Calculated properties

* WS2, S PKA, 2H polytype, bonded to 3 W, 150-atom cell at 0 K, at r2SCAN+rVV10's lattice, kicked about 3° off the line of one of its bonds, towards that neighbour, 3° from pointing at a bonded neighbour, 47° from the c axis, on a line that passes 0.1 Å from the W atom 2.4 Å ahead, one trajectory after a recoil of 17.2 eV: r²SCAN (remark: not checked against measurements) excess energy of the relaxed damaged cell over the undamaged cell 6.59 eV
* CH3O surface species on an Al3Ta(110) slab with aluminum termination: rev-vdW-DF2 (remark: this method missed its lab check) E_form (ref. CH4(g), H2O(g), H2(g)) -0.44 eV
* Ir(acac)3 adsorbed on Ir(111) precovered with 15.5 Si per nm², 1.61 nm² cell, acac: acetylacetonate: r²SCAN+rVV10//rev-vdW-DF2 (remark: the same calculation in rev-vdW-DF2 missed its lab check on clean surfaces; it binds differently on the clean surface) change in adsorbate binding energy from the clean surface (positive = weakened, negative = strengthened) 2.27 eV
* insertion channel of the gas-phase SiH2 + MoO2Cl2 reaction leading to MoO2(SiH2Cl)Cl: CCSD(T)//ωB97X-D3(BJ) (remark: the same calculation in ωB97M-V missed its lab check on transition metals' reaction enthalpies; a species has a lower, rearranged form) ΔrH(298 K) -198.8 kJ/mol